Calculations on Ag1 Ga2 Li1 Te4 [I4̄, tetragonal] with r2SCAN+rVV10 shifted to the HSE06 gap yield a refractive index perpendicular to the c axis at 589 nm of 3.33 and a refractive index along the c axis at 589 nm of 3.35.